{"compound": "ScPdCuSn", "space_group": "F-43m", "method": "HSEsol", "density of states N(E) averaged over approximately EF ± 0.2 eV [states/eV per atom]": 0.261, "average Fermi velocity [10⁵ m/s]": 6.425}
{"compound": "Ag4LaZn", "space_group": "F-43m, no. 216", "system": "substitutional Li impurity at the Ag site, 1/16 substitution", "method": "hybrid DFT (HSE06)", "energy of substitution [eV]": -0.32}
{"compound": "CuKO2", "space_group": "Cmcm, no. 63", "system": "(100) facet, thickness t = 4.5 Å", "method": "hybrid DFT (HSE06)", "nearest-neighbor distance averaged over all atoms [Å]": 1.985, "film thickness t from the outermost nuclear positions [Å]": 2.554, "minimum distance between any two atoms [Å]": 1.802}
{"compound": "Pt3Se5Te3Zr", "space_group": "P3m1, no. 156", "system": "substitutional S impurity at the Se site (site 5 of 5), 1/15 substitution", "method": "DFT (r2SCAN)", "remark": "doubtful: it includes the strain energy of another functional's geometry", "energy of substitution [eV]": -0.32}
{"compound": "Ag5CaMg", "space_group": "I-4m2, no. 119", "method": "DFT (PBEsol)", "mean atomic volume [Å³/atom]": 19.2}
{"compound": "Pd3PtSi4", "space_group": "Pm", "method": "DFT (LDA)", "remark": "doubtful: it includes the strain energy of another functional's geometry", "mixing energy relative to PtSi and PdSi in the Pnma structure [meV/atom]": -5.892}
{"compound": "SrMnTeO6", "space_group": "P312", "system": "neutral O interstitial, 27-atom cell", "method": "DFT (PBEsol)", "net spin magnetic moment per cell [μB]": 9, "maximum site-projected spin moment [μB]": 2.482}
{"compound": "Co3Ir3W2", "space_group": "P-6m2, no. 187", "method": "DFT (PBEsol)", "density of states N(E) averaged over approximately EF ± 0.4 eV [states/eV per atom]": 0.733, "spin polarization P close to the Fermi level [%]": 3.23, "isotropic shear modulus μ (Hill approximation) [GPa]": 178.5, "E_Hill [GPa]": 455.2, "elastic stiffness coefficient c11 [GPa]": 600.1, "elastic stiffness coefficient c12 [GPa]": 215.2}
{"compound": "CsI3Ni", "space_group": "P6_3/mmc, no. 194", "system": "(10-10) facet, thickness t = 13.7 Å", "method": "hybrid DFT (HSE06)", "remark": "not the ground state", "ionization potential (IP) [eV]": 5.51}
{"compound": "BaGeZn", "space_group": "P6_3/mmc, no. 194", "system": "(11-20) facet, thickness t = 6.6 Å", "method": "DFT (PBEsol)", "surface formation energy [J m⁻²]": 0.86}
{"compound": "InSnSr2", "space_group": "Fm-3m, no. 225", "system": "(110) facet, thickness t = 11.3 Å", "method": "vdW-DF-cx", "E_vac − EF [eV]": 3.15}
{"compound": "Ga3In2P3S3", "space_group": "Pm, no. 6", "system": "neutral Ga vacancy (next to 3 P and 1 S), 33 atoms per supercell, pure elements as reference", "method": "BEEF-vdW", "remark": "doubtful: it includes the strain energy of another functional's geometry", "formation enthalpy [eV]": 3.87}
{"compound": "MoNiSi", "space_group": "Pnma, no. 62", "system": "(100) facet, thickness t = 8.9 Å", "method": "r2SCAN+rVV10", "remark": "doubtful: it includes the strain energy of another functional's geometry", "surface formation energy [J m⁻²]": 3.33}
{"compound": "MoPt4", "space_group": "I4/mmm, no. 139", "method": "r2SCAN+SOC", "E_form [eV per atom]": -0.20}
{"compound": "Au2Ba3Ge4", "space_group": "C2/m, no. 12", "system": "neutral interstitial He atom, calculated in a cell of 27 atoms", "method": "DFT (r2SCAN)", "density of states N(E) averaged over approximately EF ± 0.4 eV [states/eV per atom]": 0.442}
{"compound": "InNTi3", "space_group": "C2/m, no. 12", "method": "SCAN+rVV10", "density of states N(E) averaged over approximately EF ± 0.2 eV [states/eV per atom]": 0.626}
{"compound": "AlO6RuSr", "space_group": "P312, no. 149", "method": "hybrid DFT (HSE06)", "remark": "doubtful: it includes the strain energy of another functional's geometry", "E_form [eV per atom]": -1.78}
{"compound": "Zr3NbPd2", "space_group": "P4/mmm", "method": "BEEF-vdW", "remark": "doubtful: it includes the strain energy of another functional's geometry", "E_form [eV per atom]": -0.38}
{"compound": "C2MoSc", "system": "thin (11-20)-oriented layer, approximately 8 Å thick, indexed in the ordered unit cell, with Hf on the outermost Sc sites", "method": "DFT (r2SCAN)", "density of states N(E) averaged over approximately EF ± 0.2 eV [states/eV per atom]": 0.377, "spin polarization P close to the Fermi level [%]": 33.45, "maximum site-projected spin moment [μB]": 0.839}
{"compound": "ordered Cd0.5Hg0.5C2N2S2", "space_group": "I-4, no. 82", "system": "substitutional P impurity at the S site, 8.33% P substitution", "method": "DFT (PBEsol)", "remark": "doubtful: the cell isn't fully relaxed", "net spin magnetic moment per cell [μB]": 1, "maximum site-projected spin moment [μB]": 0.212}
{"compound": "ordered In0.875Al0.125", "space_group": "Fm-3m, no. 225", "system": "neutral In vacancy (next to 12 In), supercell size: 32 atoms, chemical potential limit: Al-rich", "method": "hybrid DFT (HSE06)", "remark": "doubtful: it includes the strain energy of another functional's geometry", "formation enthalpy [eV]": -0.06}
{"compound": "BeCd3S2Te2", "space_group": "R3m, no. 160", "system": "neutral interstitial H atom, 32 atoms per supercell, pure elements as reference", "method": "hybrid DFT (HSE06)", "remark": "doubtful: it includes the strain energy of another functional's geometry", "formation enthalpy [eV]": 2.26}
{"compound": "Cu4PdTa", "space_group": "F-43m, no. 216", "system": "neutral antisite Pd on the Ta sublattice, calculated in a cell of 24 atoms", "method": "DFT (r2SCAN)", "density of states N(E) averaged over approximately EF ± 0.4 eV [states/eV per atom]": 0.445}
{"compound": "Mg3IrZn8", "space_group": "Cm", "system": "neutral Zn vacancy (site 2 of 4), 36-atom cell", "method": "BLYP", "density of states N(E) averaged over approximately EF ± 0.4 eV [states/eV per atom]": 0.219}
{"compound": "CoIr5", "space_group": "P-62m, no. 189", "method": "DFT (PBEsol)", "remark": "not the ground state", "length of lattice vector a [Å]": 4.662, "lattice parameter c [Å]": 4.319, "density [g/cm3]": 20.83, "nearest-neighbor distance averaged over all atoms [Å]": 2.651, "minimum distance between any two atoms [Å]": 2.642}
{"compound": "Ga2LuNi2Sc3", "space_group": "I4mm, no. 107", "method": "DFT (PBEsol)", "density of states N(E) averaged over approximately EF ± 0.4 eV [states/eV per atom]": 0.616, "mixing energy relative to Sc2NiGa and Lu2NiGa in the P4/mmm structure [meV/atom]": 4.513}
{"compound": "Ti2V4W3", "space_group": "P-3m1, no. 164", "system": "(10-10) facet, thickness t = 11.3 Å", "method": "DFT (PBEsol)", "E_vac − EF [eV]": 3.86}
{"compound": "ordered Cd0.25Zn0.75S0.5Se0.5", "space_group": "Amm2, no. 38", "system": "substitutional As impurity at the S site (next to 2 Cd and 2 Zn), 12.5% As substitution", "method": "DD-r2SCANH", "calculated gap between the highest occupied and lowest unoccupied levels [eV]": 0.000}
{"compound": "FeSiY", "space_group": "P4/nmm, no. 129", "system": "(100) facet, thickness t = 8.0 Å", "method": "DFT (PBEsol)", "E_vac − EF [eV]": 3.68}
{"compound": "MgAl2O4", "space_group": "Cmcm", "method": "PBEsol+U", "calculated maximum bandgap in the neighbourhood of the Fermi energy [eV]": 5.144, "calculated gap between the highest occupied and lowest unoccupied levels [eV]": 5.144}
{"compound": "In5PtY3", "space_group": "P-62m, no. 189", "system": "(10-10) facet, thickness t = 12.8 Å", "method": "DFT (r2SCAN)", "surface formation energy [J m⁻²]": 1.04}
{"compound": "CuHfKS3", "space_group": "Cmcm, no. 63", "system": "neutral antisite Cu on the Hf sublattice, 36 atoms per supercell, pure elements as reference", "method": "SevenNet-0+D3(BJ) (machine-learned potential)", "formation enthalpy [eV]": 5.60}